Simulation summary

CsNO<sub>2</sub> (space group C2) was studied in HSE06, where its calculated smallest direct gap equals 4.671 eV.

RuRh (space group Pmmn) (on the lattice of RuPt) was studied in HISS, where its calculated band gap equals 0.00 eV.

Within PBEsol, Sc<sub>8</sub>Te<sub>7</sub>S<sub>5</sub> (space group C2) is found to have a volume of 25.1 Å³/atom.

Within PBEsol, Ca<sub>2</sub>GaSn (space group P4/mmm) is found to have an elastic Debye temperature of 233.9 K.